Formula  Space group  Case  Method  Remark  Result
CaMn3GeO8  Cm  -  r2SCAN+U  -  calculated E_gap 1.77 eV
CsTlPbBr6  F-43m, #216  -  DFT (r2SCAN)  -  ΔH_f -1.03 eV atom⁻¹
SrCaP2Se6  R3  -  HSEsol  -  calculated minimum direct energy gap 3.65 eV; theoretical density 3.95 g/cm³; energy relative to competing phases 63 meV atom⁻¹
LaTa2O6  Cmmm, #65  -  DFT (r2SCAN)  -  volume 13.8 Å³/atom
ZrNTe  P4/nmm, #129  -  r2SCAN+rVV10  -  magnetic moment 0.00 μB per atom
LiAlS2  F-43m  -  DFT (r2SCAN)  -  theoretical density 2.08 g/cm³; energy relative to competing phases 182 meV atom⁻¹; cohesive energy 4.06 eV atom⁻¹
Ni5V2O10F2  C2  -  r2SCAN+rVV10  the magnetic order is undecided  site magnetic moment (max.) 1.63 μB; J_s 0.12 T; energy of the lowest non-ferromagnetic order relative to the ferromagnetic state -18 meV per magnetic atom
YNpCN  P4/nmm, #129  -  DFT (r2SCAN)  -  site magnetic moment (max.) 2.68 μB; J_s 0.00 T; absolute DOS spin polarization at E_F 0.0 %
RbCrTe2  R3m, #160  -  r2SCAN+rVV10  -  theoretical density 5.34 g/cm³; energy relative to competing phases -23 meV atom⁻¹; cohesive energy 3.19 eV atom⁻¹
MnTi2O5  Cmcm, #63  -  DFT (PBE)  -  site magnetic moment (max.) 3.81 μB; J_s 0.00 T; energy of the lowest non-ferromagnetic order relative to the ferromagnetic state -38 meV per magnetic atom
AlAsO3  R-3  -  DFT (r2SCAN)  -  volume 13.1 Å³/atom
Li3Cr2O5  C2/m, #12  -  r2SCAN+U  -  theoretical density 4.03 g/cm³; energy relative to competing phases 30 meV atom⁻¹
Be2TiO4  R-3, #148  -  DFT (r2SCAN)  -  magnetic moment 0.00 μB per atom
Ba2TaBN4  I-4, #82  -  hybrid DFT (HSE06)  -  calculated E_gap 2.46 eV
CeNi2Sn2  I4/mmm, #139  -  DFT (r2SCAN)  -  site magnetic moment (max.) 1.02 μB; J_s 0.01 T; absolute DOS spin polarization at E_F 0.0 %; energy of the lowest non-ferromagnetic order relative to the ferromagnetic state -13 meV per magnetic atom
EuBe3Al2O7  Cm, #8  -  DFT (r2SCAN)  -  site magnetic moment (max.) 6.77 μB; J_s 0.69 T; energy of the lowest non-ferromagnetic order relative to the ferromagnetic state 1 meV per magnetic atom
barium hexafluorohafnate  P-31c, #163  -  hybrid DFT (HSE06)  -  calculated minimum direct energy gap 8.94 eV; theoretical density 3.74 g/cm³; energy relative to competing phases 9 meV atom⁻¹
K2CoH7  Cm  no spin  DFT (r2SCAN)  -  volume 11.9 Å³/atom
NaNbS2  P63/mmc  -  DFT (PBE)  -  magnetic moment 0.00 μB per atom
MoSCl  P2_1/m, #11  -  r2SCAN+rVV10  -  calculated E_gap 0.26 eV
VReBr6  Pnnm, #58  -  r2SCAN+U+rVV10  -  site magnetic moment (max.) 2.31 μB; J_s 0.00 T; energy of the lowest non-ferromagnetic order relative to the ferromagnetic state -139 meV per magnetic atom
LuNbCS  R3m, #160  -  DFT (PBE)  -  calculated E_gap 0.00 eV
Fe7RhH  Pmm2  -  DFT (r2SCAN)  -  volume 11.1 Å³/atom
BaPa2O6  P4/mmm, #123  -  r2SCAN, of the electrons alone, at long wavelengths  -  n 2.057; birefringence 0.033
K2PoTe2  Cmce  -  hybrid DFT (HSE06)  -  calculated minimum direct energy gap 1.05 eV
LaZnIn  P6_3mc, #186  -  DFT (r2SCAN)  -  theoretical density 6.85 g/cm³; energy relative to competing phases -52 meV atom⁻¹; cohesive energy 3.20 eV atom⁻¹; density of states at the Fermi energy 0.10 per eV per atom
Li3HS  P6_3/mmc, #194  -  DFT (PBE)  -  theoretical density 1.29 g/cm³; energy relative to competing phases 55 meV atom⁻¹; cohesive energy 2.96 eV atom⁻¹
Mg3Ti6C2N7  I4_1/a, #88  -  DFT (r2SCAN)  -  bulk modulus K 229 GPa
LuWN3  P2_12_12_1, #19  -  hybrid DFT (HSE06)  -  calculated E_gap 1.69 eV
Tl2HfSe3  P2_1/m, #11  -  DFT (r2SCAN)  -  magnetic moment 0.00 μB per atom
Th2PaIr3Pd2  Cmcm  -  DFT (PBE)  -  ΔH_f -0.91 eV atom⁻¹
MgFe(OH)4  P-3m1, #164  -  HISS  -  calculated HISS band gap 4.39 eV; offset of the lowest direct gap above the band gap calculated with HISS 0.31 eV